Simulation summary

Crystal & Space group & Case & Method & Remark & Result \\
\hline
Co replacing Al at the coincidence heterointerface of NiAl(110) and the Si-terminated (111) face of 3C-SiC & - & 1 solute per 1.16 nm², 10:14 surface unit cell match, twist angle 10.9°, SiC strain 1.4% and -0.6% & RPBE & the same calculation in r2SCAN missed its lab check; an idealized interface, with no sites tried inside the SiC; includes a transfer of charge that parted faces wouldn't have & Rice-Wang change in work of separation per solute atom, solute on the SiC fracture surface (negative if embrittling) 1.16 eV \\
isolated Nb adatom at the A step of stepped Pd(111) (square microfacet) & - & - & transition-state theory on r2SCAN+rVV10 with PBEsol's prefactor & this method missed its lab check on barriers; the adatom is metastable, as it's lower once it enters or rearranges the surface; the slab's magnetism may be an artefact; the prefactor is assumed, and may be tenfold off; only a scale, as the barrier is under 3 kT & terrace site-to-site jump frequency per path at 100 °C 3.4e+11 s⁻¹; terrace site-to-site jump frequency per path at 250 °C 7e+11 s⁻¹; terrace site-to-site jump frequency per path at 400 °C 1e+12 s⁻¹ \\
2H-AlN & - & substitutional Ti on the Al site, charge -1, spin 1, about C3v symmetry, nucleus: Al with 4 N at 1.84 to 1.92 Å, 3.22 Å from the atom with the most spin, mean of 3 alike & r2SCAN on HSE06 geometries & - & ²⁷Al C$_Q$ -5.12 MHz; spin-up minus spin-down electron count in the atom's Voronoi cell 0.012 electrons \\
4H-SiC & - & substitutional Mg on the Si site paired with substitutional vanadium on the Si site, 4H polytype, charge +1, spin 1, on the hexagonal site of Si and the quasi-cubic site of Si, about Cs symmetry, nucleus: Si with 4 C at 1.84 to 1.88 Å, 1.84 Å from the atom with the most spin, mean of 2 alike & r2SCAN on HSE06 geometries & - & spin-up minus spin-down electron count in the atom's Voronoi cell -0.002 electrons \\
normal spinel Al$_2$MgO$_4$ & - & substitutional Ru on the Al site & HSE06 & - & zero-phonon transition energy for electron capture by the q = +1 defect 4.40 eV; Franck–Condon relaxation energy on electron trapping by the +1 charge state 1.01 eV; mean phonon energy ħω for electron capture at q = +1 88 meV; Huang–Rhys factor S (lower bound, electron capture, q = +1) 11.5; classical electron capture barrier ΔE$_b$ (initial charge +1) 2.83 eV; peak emission energy E$_{em}$ for electron capture at charge +1 (if radiative) 3.39 eV \\
bare (110)-oriented Mo & - & band of the skeletal bend at N bonded to two C and two Mo (mixed with the antisymmetric Mo-N stretch of N bonded to two C and two Mo; the lower in wavenumber of 2 such; one mode per cell) at the reacting site after the step SiMe3(NMe2) → SiMe3* + NMe2*, cell area 1.1 nm² & rev-vdW-DF2 & such values missed their lab check in r2SCAN+rVV10; the product may have lower forms & harmonic frequency ω 377 cm-1 \\
gas-phase metathesis of SiH(CH$_3$)$_3$ with SiH$_3$N(CH$_3$)$_2$ yielding SiH(CH$_3$)$_2$(N(CH$_3$)$_2$) and SiH$_3$CH$_3$ & - & - & CCSD(T)//ωB97X-D3(BJ) & not checked against measurements & H(products) − H(reactants) at 298 K -6.3 kJ/mol \\
polar Pca2₁ phase of HfO$_2$ with 6.25 cat.% Gd and compensating vacancies on 1.56% of O sites & - & film orientation (001), biaxial strain -2%, one Hf$_{30}$Gd$_2$O$_{63}$ SQS, switching path: uniform, via Pbcm, oxygen through the cation planes & GGA-PBEsol & the same calculation in r2SCAN+rVV10 missed its lab check; real films switch at far lower fields & intrinsic E$_c$ from the steepest slope of the path (forward) 21.3 MV/cm; E$_c$,int from the path's maximum slope, backward direction 20.8 MV/cm \\
formation of CH$_3$* and SiH$_3$* from SiH$_3$CH$_3$* on the Si-terminated (110) face of Mo$_3$Si precoated with silicon at 8.9 at./nm² & - & surface cell area 1.35 nm² & r2SCAN+rVV10//rev-vdW-DF2 & the same calculation in rev-vdW-DF2 missed its lab check on clean surfaces' barriers; the surface itself rearranges & forward activation barrier from the adsorbed reactant 1.28 eV; reverse activation energy relative to the separately adsorbed products 2.51 eV; E$_{TS}$ − E(gas-phase reactant) 0.92 eV \\
rutile GeO$_2$ & - & substitutional Hg on the Ge site, lowest-energy structure taken separately for each charge & HSE06 & the supercell may bias an open shell's anisotropy; not checked against measurements & (-1/-2) charge transition level above the VBM at -1.5% hydrostatic volume change 2.514 eV; (-1/-2) charge transition level above the VBM at +1.5% hydrostatic volume change 2.379 eV; (-1/-2) charge transition level above the VBM at +2% biaxial strain in the (001) plane 2.432 eV; thermodynamic transition level ε(-1/-2) relative to the valence band maximum, uniaxial stress along [100] giving -1% strain 2.454 eV; thermodynamic transition level ε(-1/-2) relative to the valence band maximum, uniaxial stress along [100] giving +1% strain 2.448 eV \\
the reaction WF6* + AlH2* → WF5* + AlH2F* on W(110) & - & - & harmonic transition-state theory on optB88-vdW//rev-vdW-DF2 & the same calculation in rev-vdW-DF2 missed its lab check on barriers; the path may rise further; only an estimate, as no saddle converged & log10 of the reverse rate coefficient in s⁻¹ per surface site at 300 °C, for unit coverages of the reacting species -20.3 \\
the reaction CH3CH(CH3)OH* → CH3C(CH3)OH* + H* on Ir(111) precovered with 1.9 (MeCp) per nm² & - & 1.61 nm² cell & rev-vdW-DF2 & this method missed its lab check on clean surfaces' barriers; any barrier to entering the layer is left out & E$_{TS}$ − E(gas-phase reactant) 0.09 eV \\
VN & Fm$\bar{3}$m & [100] tensile deformation with full transverse and shear relaxation & r²SCAN & in r2SCAN the structure is unstable, or nearly so, even before it's strained; run without spin, though a magnetic state lies lower at the highest stress & tensile Cauchy stress σ at a strain of 1% 5.44 GPa; tensile Cauchy stress σ at a strain of 2.5% 12.5 GPa; tensile Cauchy stress σ at a strain of 5% 21.5 GPa; tensile Cauchy stress σ at a strain of 7.5% 27.4 GPa; tensile Cauchy stress σ at a strain of 10% 30.9 GPa; tensile Cauchy stress σ at a strain of 12.5% 32.7 GPa \\
W$_2$C & P$\bar{3}$1m & vacancy-assisted Au migration, replacing tungsten, with a tungsten-site vacancy as its partner & PBEsol on r2SCAN geometries & the same calculation in r2SCAN missed its lab check & diffusion activation energy at constant vacancy concentration 2.68 eV \\
aminated monoclinic HfO$_2$(001) (bridging NH$_2$: 3.8 nm⁻², bridging OH: 3.8 nm⁻²) & - & F atom (in F5W; bonded to W; accepting an H bond from N, accepting an H bond from O; one of 4 alike) of reacted WF6 (split into F5H2NW (with NH2 from the slab, on Hf and O) and F (on Hf)), surface concentration Γ = 0.95 nm⁻² & PBEsol ΔSCF on r2SCAN+rVV10 geometries & not checked against measurements; the surface is metastable, as it has a lower form; other products may be lower & ΔBE(F 1s) vs. F bonded to W in WF$_6$(g) -3.60 eV \\
(110)-oriented germanium in which every top surface atom carries one H atom & - & etch step (*Ge)(*GeH)GeF2 + H2O(g) → (*GeH)GeF2(OH) + *GeH (H2O breaking the Ge-Ge back bond; once the site has reacted with 1 HF), 1.36 nm² surface cell & HSE06-D3(BJ)//r2SCAN+rVV10 & its k-points omit Γ, so the gap may be too wide & calculated band gap of the thin slab before the reaction step, including surface states 2.40 eV; energy of the highest occupied state of the initial slab, referenced to vacuum -5.42 eV; pre-reaction lowest unoccupied energy level of the slab with respect to vacuum -3.01 eV; calculated HOMO–LUMO gap of the thin slab with the reaction products adsorbed, including surface states 2.45 eV \\
bare GaN(10-10) & - & O atom (in C6O5W; bonded to C, and to Ga of the surface; O-C 1.27 Å, O-surface Ga 2.03 Å) of reacted W(CO)6 (split into C6O5W (on Ga and N) and O (on Ga)), coverage 1.01 per nm² & HSE06 ΔSCF on r2SCAN+rVV10 geometries & its lab check passed, but had no case like this; other products may be lower & E$_B$(O 1s) (adsorbate-free surface E$_{vac}$ = 0, calibrated to one experimental line) 536.65 eV \\
interstitial Mg in amorphous La$_2$O$_3$ & - & E$_F$ halfway between the valence and conduction band edges & PBEsol on r2SCAN geometries & not checked against measurements; a learned potential made the glass; this method may prefer other sites & energetically favored charge state 2 e \\
Ni$_2$Si & Pnma & one extra Ir atom, in a Ni site, the original Ni pushed off it & r²SCAN & - & net Bader charge of iridium -1.54 e; Ir magnetic moment 0 μB; relaxation volume ΔV$_{rel}$ 22.4 Å³; nearest Ir–Si separation 2.36 angstrom; nearest Ir–Ni separation 2.65 angstrom \\
AlMo$_3$ & Pm$\bar{3}$n & vacancy-assisted Zr migration, replacing molybdenum, with a molybdenum-site vacancy as its partner & PBEsol on r2SCAN geometries & the same calculation in r2SCAN missed its lab check; an upper bound & diffusion activation energy at constant vacancy concentration 3.31 eV \\
reaction NiCp2* → Ni(cyclo[CCHCHCHCH])(Cp)* + H* on Al-terminated Ni2Al3(10-11) & - & - & r2SCAN+rVV10//rev-vdW-DF2 & the same calculation in rev-vdW-DF2 missed its lab check & forward activation barrier from the adsorbed reactant 1.42 eV; E$_{TS}$ − E(gas-phase reactant) -0.18 eV \\
zinc-blende ZnS & - & substitutional P on the S site, spin-polarized, total moment 0 μB at charge state +3 and 1 μB at charge state +2 & r²SCAN & it has rearranged away from the named sites; one charge is never the lowest (negative U); one charge would lose its carrier to a band; from an extrapolated curve; such values missed their lab check & lattice relaxation energy in charge state +3, starting from the relaxed structure of charge state +2 1.28 eV \\
the gas-phase oxidative addition Ru(dmbd)(CO)2 + HF → RuH(dmbd)F(CO)2 & - & dmbd: 2,3-dimethylbutadiene & transition-state theory with Eckart tunneling on ωB97M-V//ωB97X-D3(BJ) & this method missed its lab check on rates; part of the path wasn't followed, so the barrier may be higher; may be far slower at low pressure & log10(k$_∞$/k$_{coll}$) at 100 °C -14.1; log10(k$_∞$/k$_{coll}$) at 200 °C -12.0; log10(k$_∞$/k$_{coll}$) at 300 °C -10.6; log10(k$_∞$/k$_{coll}$) at 400 °C -9.6 \\
bond scission in adsorbed CH$_3$CH$_2$CH$_3$ yielding CH$_3$CHCH$_3$* + H* on the Ni/Si termination of NiSi(010) (Miller indices for b < a < c) & - & - & r2SCAN+rVV10//rev-vdW-DF2 & the same calculation in rev-vdW-DF2 missed its lab check & forward activation barrier from the adsorbed reactant 1.14 eV; E$_{TS}$ − E(gas-phase reactant) 0.78 eV \\